Simulation summary

Formula  Space group  Case  Theory  Remark  Result
pre-reaction complex of the gas-phase insertion HfCl4 + SiF2 → Hf(SiClF2)Cl3  -  singlet  PW6B95-D3(BJ)//ωB97X-D3(BJ)  not checked against measurements  ΔH_298 with respect to the isolated reactants -39.1 kJ/mol
Σ27 (115)[1-10] symmetric tilt grain boundary in bcc W  -  -  r2SCAN meta-GGA  not checked against measurements  work of separation W_sep to relaxed, clean crystal surfaces 5.33 J/m^2; Griffith work of fracture of the perfect crystal on the boundary planes 8.24 J/m^2
monoclinic HfO2  P21/c  Re on Hf's site, net spin 2 μB at charge +1 and 3 μB at charge 0  DD-r2SCAN  a lower electronic state was found; the host also self-traps holes; such values missed their lab check  vertical emission energy for radiative capture of a hole by the defect in charge state 0 1.77 eV; E_opt (vertical), hole photoionization to the valence band from charge +1 4.98 eV
AlN(0001), with NH2 on three in four of the top Al atoms and NH3 on the rest  -  C atom (in C5HF6O2, which has no bond to the surface; bonded to 3 F and C; one of 2 alike) of reacted hexafluoroacetylacetone (enol) (split into C5HF6O2 (with no bond to the surface) and H (on N)), coverage 1.00 per nm²  r2SCAN ΔSCF on r2SCAN+rVV10 geometries  its lab check passed, but had no case like this; the slab has an unscreened polarization field; the slab's own field lowers the top's lines by roughly 0.55 eV against the substrate's; other products may be lower  C 1s core-level binding energy (CLBE, from the surface's pre-adsorption vacuum level, aligned to one measured peak) 295.86 eV
BaF2 (111)  -  reaction Ba* + F* + CH4(g) → Ba(CH3)* + HF(g) at a top Ba atom (originally bonded to 7 F), 1.48 nm² cell  RPBE//r2SCAN+rVV10  not checked against measurements  ΔE_uptake of the ligand 3.21 eV
aqueous cleavage of the Si-O bond of Si(OSi(OH)3)F2-OSi(OH)3 (a cluster model of SiO2) by OH⁻  -  3 further explicit waters, etchant at 1 mol/L, associative path  PBE0-D3(BJ)/SMD//B3LYP-D4  this method missed its lab check  overall free-energy barrier ΔG‡ (25 °C, largest climb from the reactants or any earlier minimum) 49.1 kJ/mol; per-bond log10 TST rate (rate in s⁻¹) for 1 M etchant at T = 25 °C 4.2
gas-phase reaction WO2Cl → WO2 + Cl  -  -  RPBE//PBE0-D3(BJ)  -  ΔHr(T = 298 K) 441.0 kJ/mol
fluorinated monoclinic HfO2(-111), with 18.3 F per nm²  -  reaction Hf(acac)3* + F* + Hacac(g) → Hf(acac)4* + HF(g) at a top Hf atom (originally bonded to already come out onto the surface, 6.3 Å from its site, and has 6 F), in a rebuilt form of the surface, 1.31 nm² cell  HSE06-D3(BJ)//r2SCAN+rVV10  not checked against measurements; a state may be metastable; crowded by its periodic images; the surface has many rebuilt forms, and lower ones may exist; the surface is metastable, as it has a lower form  ΔE_uptake of the ligand 0.71 eV
amorphous phase of Si2N2O  -  reaction Si-O + NH3 → Si-NH2 + H-O of one molecule with one Si-O bond, at one 1.64 Å bond picked as typical, with the attacked Si bonded to 1 O and 3 N, and the leaving O to 2 Si at an angle of 114° to the bond  PBE0-D3(BJ) on r2SCAN+rVV10 geometries  barely checked against measurements; a learned potential made the glass; probably about 0.2 eV too low, to judge by coupled cluster on molecules; the attacked bond doesn't fully break  TS energy (relative to the isolated molecule and bare glass) 2.74 eV
gas-phase reaction Ir(EtCp)(CO)2 → Ir(CO)2 + EtCp  -  -  ωB97M(2)//PBE0-D3(BJ)  not checked against measurements; far from the other functionals; spin-orbit coupling is treated only roughly  ΔHr(T = 298 K) 429.9 kJ/mol
gas-phase dissociative ionization e⁻ + GeH2(py) → GeH2⁺ (as loosely held pieces) + pyridine + 2 e⁻  -  py: pyridine  ωB97M-V//ωB97X-D3(BJ)  not checked against measurements  0 K thermochemical threshold energy 9.75 eV
non-crystalline In–Ga–Zn oxide with [In]:[Ga]:[Zn] = 3:1:1  -  O atom (bonded to 1 In and 2 Ga at 1.80 to 2.12 Å), defect-free, quenched sample 1  r2SCAN with semicore states  such values missed their lab check; a learned potential made the glass  C_Q (e²qQ/h) of ¹⁷O 5.74 MHz
TiSi2  Fddd  randomly placed B atoms on Si sites, 11.9 per 100 lattice sites, or 18% of the Si sites  r2SCAN on PBEsol geometries  -  approximate relative contribution of titanium to the PDOS at EF 82 %; approximate relative contribution of silicon to the PDOS at EF 14 %; approximate relative contribution of boron to the PDOS at EF 4 %
single Si antisite atom on the Zr sublattice, 4.6 Å beneath the Si-terminated (021) surface of ZrSi2  -  axes c < a < b  RPBE on rescaled rev-vdW-DF2 geometries  the same calculation in rev-vdW-DF2 missed its lab check on pure metals; metastable, as a structure with a displaced host atom lies lower  energy to replace one zirconium atom with silicon using the elemental solids as reservoirs 4.51 eV
gaseous LuBr⁻  -  anion of: lutetium monobromide  ωB97M-V//ωB97X-D3(BJ)  more diffuse functions might bind the anion more  lowest-energy spin multiplicity 2
reaction Ni(iPr-amd)2* → Ni(CH3CH(CH3)NC(CH3)NC(CH3)CH3)(iPr-amd)* + H* on Al/Ni-terminated NiAl(110) precovered with 2.4 CH3 per nm²  -  1.64 nm² cell, iPr-amd: N,N'-diisopropylacetamidinate  RPBE//rev-vdW-DF2  the surface itself rearranges; the clean surface was searched harder than the layer  transition-state energy relative to that on the clean surface, both referenced to the gas phase -0.23 eV